First-principles data

With DFT-PBE, we obtain for a neutral Li interstitial defect in NiSi3P4 [Fmm2] (biaxially strained by +0.75% in the (110) plane, supercell of 32 atoms, pure-element chemical potentials) (remark: doubtful: it includes the strain energy of another functional's geometry) a defect formation enthalpy ΔHf of 0.7 eV.